DFT results

With r2SCAN+rVV10//rev-vdW-DF2, we obtain for solid Mo(C4H6)3 (C4H6 has SMILES C=CC=C) (P63/m molecular crystal, primitive cell of 2 formula units, disorder represented by an ordered model) (remark: the same calculation in rev-vdW-DF2 missed its lab check on differences between like compounds) a sublimation energy excluding zero-point and thermal contributions of 100.1 kJ/mol and a heat of sublimation at 298 K of 95.3 kJ/mol.
With RPBE//r2SCAN+rVV10, we obtain for the etch step *Ti + *OH + HF(g) → *Ti-F + H2O(g) (HF turning OH into H2O) on TiN(111), with a full layer of O in the places of the next N, and H on one O in three (periodic surface cell, 0.93 nm² in area) (remark: not checked against measurements) a ΔE‡ relative to the adsorbed state of 1.98 eV, a ΔETS (relative to the separated reactants) of 1.64 eV and a reverse reaction barrier with an intermediate as the initial state of 2.13 eV.
Calculations on the gas-phase ligand exchange TiF4 + SiH(CH3)3 → TiHF3 + SiF(CH3)3 with r2SCAN-D4//ωB97X-D3(BJ) (remark: not checked against measurements) yield an activation enthalpy at 298 K relative to the separated reactants on the singlet surface of 82.4 kJ/mol.
Calculations on the transition state of the gas-phase abstraction TaF5 + SiH3 → TaF4 + SiH3F (doublet path) with ωB97X-D3(BJ) yield a r(Ta–F) for the bond being broken of 2.01 angstrom, a Mayer bond index of the breaking Ta···F bond of 0.63, a d(Si–F) of the forming bond of 2.15 angstrom and a Mayer bond order of the incipient Si···F bond of 0.31.